HfO2 (space group Pca21), F on O's site next to N on O's site, charge -1, spin 1/2, on the O site with 3 Hf at a mean 2.10 Å and the O site with 4 Hf at a mean 2.18 Å, about C1 symmetry, nucleus: Hf with 7 O at 2.06 to 2.20 Å, 3.3 Å from the atom with the most spin by DD-PBE0 on HSE06 geometries (remark: this charge is never the stable one; the electron may be partly the host's own) => Voronoi atomic spin population ρ 0.073 electrons
4H-SiC, boron substituting for silicon complexed with beryllium substituting for silicon (BSi–BeSi), 4H polytype, charge 0, spin 1/2, on the hexagonal site of Si and the hexagonal site of Si, about C1 symmetry, nucleus: Si with 4 C at 1.86 to 1.93 Å, 1.86 Å from the atom with the most spin by DD-PBE0 on HSE06 geometries (remark: the cell is far too small for this state) => Voronoi atomic spin population ρ 0.002 electrons